First-principles data

| Crystal | Space group | Theory | Remark | Total-energy difference E − E_P4/mmm [meV atom⁻¹] |
|---|---|---|---|---|
| rhombohedral HfScN2 | #166 | LDA | doubtful: it includes the strain energy of another functional's geometry | 6.70 |
| Nb3Ru | Immm | rSCAN | doubtful: it includes the strain energy of another functional's geometry | 17.34 |